First-principles data

Formula & Symmetry & System & Functional & Result \\
\hline
InMnVF6 & P312 & -3.6% uniaxial strain along [11-20] & MACE-MPA-0 (machine-learned potential) & atomic volume 18.1 A^3/atom \\
SnZnO2 & P21/m & at 5 GPa & r2SCAN+D3(BJ) & calculated band gap E$_{g}$ 0.67 eV \\